First-principles data

When the etch step (*Si)2(*SiH)SiH + F2(g) → (*Si)(*SiH)SiHF + *SiF (F2 breaking the Si-Si back bond; doped with P; P in place of a subsurface Si, two bonds from the site) on H-terminated Si(100)-(2×1) (one H per dimer atom) (1.18 nm² surface cell) is calculated with r²SCAN+rVV10 (remark: for very heavy doping, and the dopant's effect is uncertain by about 0.1 eV; its k-points omit Γ, so the gap may be too wide), the highest occupied level of the slab (after the step, with any gaseous product gone, relative to vacuum) is -3.88 eV and the lowest unoccupied level of the slab (after the step, with any gaseous product gone, relative to vacuum) is -3.76 eV.